Simulation summary

crystal; symmetry; system; method; remark; result; observed
Cr₂P; Fm3̄m, no. 225; -; DFT (r2SCAN); doubtful; bulk modulus K 113 GPa; -
La2MnCo3P4; P-4m2; on the lattice of La2MnIr3P4; DFT (PBEsol); -; "polycrystalline transverse sound velocity 3.070 km/s; Debye temperature from elastic constants 398.0 K"; -
FeCu9Zn2; P4/mmm; -; PET-OMat-S (machine-learned potential); without LO-TO splitting; highest Γ-point phonon frequency 247 cm-1; -
Ni₃Pt₄Cu; P4/mmm, no. 123; uniaxial strain ∥ [001]: +3%; PET-OMat-S (machine-learned potential); -; average volume per atom 13.6 Å3/atom; -
Ti₃PtSi₄; Pm, no. 6; uniaxial strain ∥ [001]: -1.5%; DFT-LDA; -; calculated electronic band gap 0.00 eV; -
PbGe₇SeTe₇; Cm, no. 8; uniaxial strain ∥ [100]: -4.5%; DFT (r2SCAN); -; average volume per atom 28.8 Å3/atom; -
Ti2FePdSb2; I-42d; at 2.5 GPa; hybrid DFT (HSE06); -; calculated E_g (direct) 1.366 eV; -
C₄H₉N; P2₁/c, no. 14; sheared by +6.75% between the [100] and [010] axes; rev-vdW-DF2; doubtful: the cell may not be fully relaxed; m_e* 2.29 m₀; -
Ba2LaCr3O8; P4/mmm; -; DFT (r2SCAN); -; total magnetic moment per atom 0.00 μ_B/atom; -
Ru₃Co₅; Pmm2, no. 25; -; MACE-MPA-0 (machine-learned potential); -; bulk modulus K 227 GPa; -
rhombohedral KNbO₃; -; sheared by +0.75% between the [112̄0] and [11̄00] axes; DSH; -; calculated electronic band gap 4.90 eV; -
CdZnSnO₄; P2/m, no. 10; -; DFT (r2SCAN); -; median of the optical transition energies 8.525 eV; -
Co₃Pd; P6̄m2, no. 187; FM state; DFT (r2SCAN); doubtful: it includes the strain energy of another functional's geometry; ΔH_f 0.06 eV per atom; -
L12 TiPd₃; -; biaxially strained by -3% in the (111) plane, cell otherwise fixed; MACE-MPA-0 (machine-learned potential); -; "ΔE vs. the undeformed cell 44.94 meV/atom; half-trace of the in-plane stress tensor (compression negative) -17.37 GPa"; -
PbSnO₃; I4/mcm, no. 140; (001) biaxial strain, ε = +0.75%; PET-MAD-S 1.6 (machine-learned potential); -; "ΔE vs. the undeformed cell 1.207 meV/atom; half-trace of the in-plane stress tensor (compression negative) 1.889 GPa"; -
C₄H₉NO₄Se; Pc, no. 7; biaxially strained by +1.6% in the (001) plane, cell otherwise fixed; rVV10; doubtful; m_e* 2.65 m₀; -
BaTa₂O₆; C2/m, no. 12; -; hybrid DFT (HSE06); -; "volumetric mass density 6.993 g/cc; ⟨d_NN⟩ 1.966 Å; cell length a 9.991 Å; lattice constant b 3.901 Å; c lattice constant 7.881 Å; lattice angle β of the conventional cell 113.0 °"; BaTa2O6 (hexagonal, P6/mmm): density 7.65 g/cm³ (experimental density)
MgLa₂Cu₃Al₄; P4̄m2, no. 115; (100) biaxial strain, ε = -2.4%; PET-OMat-S (machine-learned potential); -; average volume per atom 19.5 Å3/atom; -
BaCaHf₂O₆; P4/mmm, no. 123; -; MS2; doubtful: it includes the strain energy of another functional's geometry; ΔH_f -3.49 eV per atom; -
Pb2ZrSnO6; Pmm2; +1% biaxial strain in the (001) plane; AM05; -; calculated electronic band gap 2.73 eV; -
CO2; Pa-3; at 1 GPa; r2SCAN+D3(BJ); doubtful; m_h* (harmonic average over directions) 3.826 m₀; -
TiMnTe₄; C2/m, no. 12; -; rev-vdW-DF2; -; total magnetic moment per atom 0.46 μ_B/atom; -
In₂GaB₂N₅; R3m, no. 160; -; DFT (r2SCAN); -; calculated electronic band gap 0.78 eV; -
Ru₅Ge; Cmmm, no. 65; -; DFT (r2SCAN); doubtful: it includes the strain energy of another functional's geometry; ΔH_f 0.10 eV per atom; -